Calculated properties

Q: What does r2SCAN+rVV10 give for an N atom (in C2H6N; bonded to 2 C, and to Ga of the surface) of reacted SiH(NMe2)3 (split into C4H13N2Si (on Ga and N) and C2H6N (on Ga)) on GaN(10-10) (clean surface) (θ = 1.01 nm⁻²) (remark: other products may be lower)?
A: The N-C bond distance is 1.45 angstrom, the N–Ga bond length to the surface is 1.88 angstrom and the height relative to the topmost heavy atom of the surface before adsorption is 1.9 angstrom.

Q: What does BEEF-vdW on rev-vdW-DF2 geometries give for an ordered monolayer of the carboxylic acid C7H6O2 (R-COOH → RCOO* + ½ H2, R = phenyl) on (0001) face of bare rhenium (grafting density 4.36 molecules/nm², 2 per simulation cell) (remark: not checked against measurements)?
A: The bare-substrate work function is 5.23 eV.

Q: What does HSE give for a Mn_Zn center in wurtzite ZnO (charge state +1, 4 unpaired electrons) (remark: from a small supercell, whose images affect the defect strongly)?
A: The distance between Mn and its nearest O neighbour is 1.86 angstrom, the spring constant for stretching between manganese and the closest oxygen atom is 7.2 eV/Å², the distance from Mn to each of its 2nd to 3rd closest O neighbors is 1.90 angstrom, the radial force constant k_r between Mn and each of the 2nd to 3rd closest neighbouring O atoms is 5.9 eV/Å², the distance between Mn and its 4th closest O neighbour is 1.98 angstrom and the bond-stretching force constant k between Mn and its 4th closest O atom is 5.0 eV/Å².

Task: estimate the RPBE result for one adsorbed chromium atom at a step with a triangular microfacet (B type) on the (111) surface of copper (remark: the same calculation in r2SCAN+rVV10 missed its lab check on barriers).
Answer: terrace hopping barrier, upper terrace 0.017 eV, E_d for hopping along the lower side of the step edge 0.196 eV, E_a for step descent by hopping (initial state at the upper step edge) 0.461 eV, Ehrlich–Schwöbel barrier via hopping (saddle-point energy at the step minus that on the terrace) 0.444 eV, E_ex for descent of the step (from the upper edge) 0.210 eV and Ehrlich-Schwoebel (ES) barrier, exchange mechanism, as descent saddle minus terrace saddle 0.193 eV

Task: estimate the r2SCAN+rVV10 result for a C atom (in C8H13Pt; bonded to 3 C) of reacted Pt(MeCp)Me3 (split into C8H13Pt (on Ta) and CH3 (on Ta)) on clean (110) surface of tantalum (θ = 0.81 nm⁻²) (remark: other products may be lower).
Answer: shortest C–C bond 1.37 angstrom, longest C–C bond length 1.48 angstrom and height relative to the topmost heavy atom of the surface before adsorption 3.1 angstrom

Q: What does r2SCAN+rVV10//rev-vdW-DF2 give for the reaction Rh(EtCp)(cod)* → Rh(cyclo[CH2CH2CHCHCH2CHCHCH])(EtCp)* + H* on Rh(111) precovered with 5.7 NH per nm² (1.57 nm² cell, cod: 1,5-cyclooctadiene) (remark: the same calculation in rev-vdW-DF2 missed its lab check on clean surfaces' barriers; the slab's lower magnetic state isn't used)?
A: The activation energy from the adsorbed reactant is 0.95 eV.

Q: What does DD-r2SCAN give for an O_i center in cubic Y2O3 (Ia-3) (M_tot = 1 μ_B at q = -1, M_tot = 0 μ_B at q = -2) (remark: one charge is never the lowest (negative U); such barriers missed their lab check, and real ones can be far lower)?
A: The classical electron-capture energy barrier from the crossing of the configuration-coordinate curves, initial charge -1 is 0.97 eV and the Marcus electron-capture barrier, q = -1 is 1.25 eV.

Q: What does PBEsol on HSE06 geometries give for Ga_Al-Li_Al in w-AlN (charge 0, spin 1, about Cs symmetry, nucleus: Al with 4 N at 1.87 to 1.91 Å, 4.62 Å from the atom with the most spin, mean of 2 alike)?
A: The aluminum-27 nuclear quadrupole coupling eQV_zz/h is 4.82 MHz and the Voronoi spin population of the atom is 0.000 electrons.

Q: What does r²SCAN give for a Ga atom (bonded to 4 O; 2.52 Å from the defect) at interstitial H (charge +1; as a hydroxyl; nearest metals Ga at 2.5 Å, In at 2.6 Å, Ga at 2.6 Å, In at 2.6 Å and Ga at 2.7 Å) in amorphous In-Ga oxide (In:Ga = 1:5) (remark: not checked against measurements; a learned potential made the glass; without the cell's charged background, about 0.2 eV higher per unit of positive charge; with the core hole its sign may differ)?
A: The Ga 1s XPS binding energy shift (initial-state approximation) referenced to the mean of all Ga sites in the defect-free film is 0.50 eV and the initial-state Ga 1s core-level binding energy shift relative to the same atom in the defect-free structure is 0.15 eV.

Task: estimate the r2SCAN+rVV10//rev-vdW-DF2 result for the reaction C2H2* → 2 CH* on Si-terminated HfSi(210) (axes b < c < a) (remark: not checked against measurements).
Answer: Δ_rE for separately adsorbed species -0.04 eV

Task: estimate the r2SCAN ΔSCF result for C_As-V_As in B3 AlAs (charge 0, atom: As with 4 Al at 2.46 to 2.49 Å, 3.9 Å from the defect) (remark: such values missed their lab check; one k-point can split like atoms by about 0.3 eV).
Answer: binding-energy shift of the As 3d photoemission peak from its position in the defect-free material 0.13 eV, initial-state contribution to the As 3d core-level shift relative to the perfect crystal 0.17 eV and screening contribution to the As 3d binding-energy shift with respect to the pristine crystal -0.04 eV

Task: estimate the LDA result for a 5-layer stack of InSe in AbbA BccB AbbA BccB CaaC stacking (sites lettered from the bottom, anions in capitals) (remark: not checked against measurements; the LDA lacks long-range dispersion).
Answer: interlayer binding energy per interface 10.19 meV Å⁻²